Computed values

ordered LiHgTe₀.₅Se₀.₅ in C2/m, monoclinic
functional: DFT (PBEsol)
ΔHf: -0.56 eV per atom